First-principles data

Ga3YN4 (Cm)
functional: DFT (r2SCAN)
energy of formation: -0.75 eV/atom

SnTi3O8 (P2/m)
functional: r2SCANh
energy of formation: -2.97 eV/atom

ZnPdZr6 (I4/mmm)
functional: DFT (r2SCAN)
energy of formation: -0.24 eV/atom

Nb3S4 (P63/m)
functional: DFT (r2SCAN)
energy of formation: -1.30 eV/atom

SnZnNi (F-43m)
functional: r2SCAN+rVV10
energy of formation: -0.17 eV/atom

Sn2Mo (P6222)
functional: vdW-DF-cx
energy of formation: -0.02 eV/atom

InCdAsS (P3m1)
functional: r2SCAN+rVV10
energy of formation: -0.55 eV/atom

Fe3P6O20 (C2221)
functional: r2SCAN+U
energy of formation: -2.18 eV/atom

SnCd2SiAs4 (I-4)
functional: DFT (r2SCAN)
energy of formation: -0.20 eV/atom

VSbO4 (Pbcn)
functional: r2SCAN+rVV10
energy of formation: -2.05 eV/atom

Tl3Y2 (P4/m)
functional: DFT (r2SCAN)
energy of formation: -0.40 eV/atom

LiEuSn (P-6m2)
functional: DFT (r2SCAN)
energy of formation: -0.65 eV/atom